| formula | symmetry | system | method | surface energy γ [J m-2] |
|---|---|---|---|---|
| Gd8CuGa7O24 | P21/c | (10-1) slab | DFT (r2SCAN) | 1.56 |